DFT results

the reaction CH3CC(O)CHC* → CH3C* + CCHCO* on Ru(0001) was studied in RPBE//rev-vdW-DF2, where its activation barrier from the adsorbed reactant equals 0.40 eV. Within r2SCAN+rVV10//rev-vdW-DF2, the reaction C2H5* → C2H4* + H* on Mo(321) (remark: the same calculation in rev-vdW-DF2 missed its lab check) is found to have an activation barrier from the adsorbed reactant of 0.19 eV.